DFT results

When tr6-CaSi₂(112̄0) surface (7.7 Å thick film) is calculated with r2SCAN (remark: doubtful: it includes the strain energy of another functional's geometry), the surface energy is 0.99 J/m².

When a (11-20) film of MgZnSe2 (about 8 Å thick ({110} on the underlying cubic axes), with Te for the outermost Se) is calculated with PBEsol, the electron affinity is 3.64 eV.

We ran PBE0@PBE on a neutral As-on-Ga antisite in GaBAs₂ (#160) (28-atom supercell) and found that its theoretical widest gap near the Fermi level is 0.862 eV and its theoretical gap between filled and empty levels is 0.862 eV.

We ran PBEsol on a (111) film of Fe (about 10 Å thick, with Ru for the outermost Fe) (remark: doubtful) and found that its mean distance to the nearest neighbour is 2.406 Å, its height between the outermost atoms is 8.142 Å and its distance from a replaced site to the nearest atom of the rest of the film is 2.507 Å.

When ordered Cd₀.₅Zn₀.₅O (#160) is calculated with PBE, the volume is 14.6 Å³ per atom.

When Al₂Cu(101̄0) surface (#164) (5.0 Å thick film) is calculated with PET-OMat-S (machine-learned potential), the surface energy is 0.96 J/m².

When ZrWC₂ (#187) is calculated with PET-OMat-S (machine-learned potential) (remark: without LO-TO splitting), the highest zone-center phonon frequency is 725 cm⁻¹.

When Si substituting for P (8-fold site) in Sr3P4 (Cc) (1 in 16) is calculated with r²SCAN+D3(BJ), the net spin moment of the cell is 1 μB and the largest spin moment on one atom is 0.121 μB.

When PdSeO₄ (#15) is calculated with HSE06@PBE, the theoretical widest gap near the Fermi level is 3.127 eV and the theoretical gap between filled and empty levels is 3.127 eV.

When a neutral Sr-on-Ba antisite in Ba₂SrP₂O₈ (#166) (26-atom supercell) is calculated with PBEsol, the mean outward shift of the defect site's first shell of neighbours is -0.029 Å and the largest shift of a host atom is 0.076 Å.

When MoAs(110) surface (#109) (5.9 Å thick film) is calculated with PBEsol, the work function is 4.52 eV.

When the neutral N vacancy in ε-Ti₂N (N-rich environment, 24 atoms per supercell) is calculated with PET-OMat-S (machine-learned potential), the formation energy is 4.29 eV.

We ran PBE on Ga at a substitutional site in Si (#166) (biaxial ε∥ = -2.4% on (111), doping level 1/32) (remark: doubtful) and found that its substitution energy is 0.69 eV.

We ran PBEsol on ordered Hf₀.₅Ti₀.₅Si(010) surface (#26) (15.3 Å thick film) and found that its mean distance to the nearest neighbour is 2.502 Å, its distance between the film's outermost nuclei is 14.35 Å and its shortest distance between two atoms is 2.373 Å.

We ran PET-OMat-S (machine-learned potential) on Ge incorporated on the Al sublattice (site 2 of 2) in D022 TiAl₃ (#139) (substituted fraction x = 1/27) and found that its substitution energy is 0.12 eV.

When a slab cut parallel to the (001) plane of HfC (t ≈ 12 Å, outermost Hf atoms replaced with Ti) is calculated with PBEsol, the density of states within about 0.2 eV of the Fermi level is 0.182 states/eV per atom.

When a neutral O vacancy (next to 1 Cd and 3 Zn) in CdZn2O3 (P63mc) (36-atom cell, from the pure elements) is calculated with PBE+D3 (remark: doubtful: it includes the strain energy of another functional's geometry), the formation energy is 3.09 eV.

We ran PBEsol on Pb incorporated on the Al sublattice in perovskite Ti₃AlC (dopant: Pb, 25%) and found that its density of states within about 0.4 eV of the Fermi level is 0.766 states/eV per atom.

We ran MACE-MPA-0 (machine-learned potential) on Pd₄Al₃Ge (#146) and found that its formation energy is -0.79 eV per atom.

We ran HSE06@PBE on a 2D sheet of SnZnSe₂ (#160) (2L) (remark: doubtful) and found that its electron affinity is 3.79 eV.

We ran LDA on a sheet of BN (Fmm2) (3 layers) and found that its ionization potential is 6.00 eV.

When the neutral Ga vacancy (6-fold site) in ordered In₀.₅GaAl₀.₅O₃ (#8) (30-atom supercell) is calculated with PBEsol, the mean outward shift of the defect site's first shell of neighbours is 0.284 Å and the largest shift of a host atom is 0.653 Å.

When Sn₂PtS₄Se₂ (#156) is calculated with r2SCAN (remark: doubtful: it includes the strain energy of another functional's geometry), the formation energy is -0.44 eV per atom.

We ran PBEsol on TiSSe (#186) (remark: doubtful) and found that its density of states within about 0.2 eV of the Fermi level is 0.262 states/eV per atom.